{"compound": "TaW3S2Se6", "space_group": "P-6m2", "method": "optPBE-vdW", "electronic density of states near the Fermi level (within about 0.4 eV) [states/eV per atom]": 0.183}
{"compound": "Pd2Au4In5Sn3", "space_group": "P1", "method": "GGA-PBEsol", "electronic density of states near the Fermi level (within about 0.4 eV) [states/eV per atom]": 0.363}